Calculated properties

When the vacancy-sulfur pair (V_N–S_N) in wurtzite GaN (q = 0, point group Cs) is calculated with HSE06 at r2SCAN's lattice (remark: the structure may be metastable in r2SCAN), the ⟨d(S–Ga)⟩ over 3 Ga neighbors of the defect S is 2.279 Å.